Compound  Symmetry  Case  Functional  Surface energy [J/m²]
TcP₃(100) surface  #62  P-terminated, with Tc beneath  r2SCAN meta-GGA  1.71
CuNa₂F₄(010) surface  #14  F-terminated, with Na beneath  r2SCAN meta-GGA  0.56
ScCuOSe(102) surface  #129  CuO-terminated, with Se beneath  r2SCAN meta-GGA  0.65
NiPS₃(011) surface  #12  S-terminated, with S, NiP and S beneath  r²SCAN+rVV10  0.45